First-principles data

compound & case & method & remark & log10 of the rate constant of crossing the barrier in s⁻¹ (400 °C) & log10 of the rate constant of crossing the barrier in s⁻¹ (600 °C) & log10 of the rate constant of crossing the barrier in s⁻¹ (800 °C) & log10 of the rate constant of crossing the barrier in s⁻¹ (1000 °C) \\
\hline
strained Si(001)-2x1:Cl (+1.5% in-plane, negative for compression) & reaction Sn (second layer) + Si (top layer) → Sn (top layer) + Si (second layer) (direct exchange between the top two layers; the two bonded atoms swap places directly, with no adatom or vacancy to help), 2.44 nm² cell & transition-state theory on HSE06-D3(BJ)//r2SCAN+rVV10 & not checked against measurements & -12.5 & -6.6 & -2.8 & -0.2 \\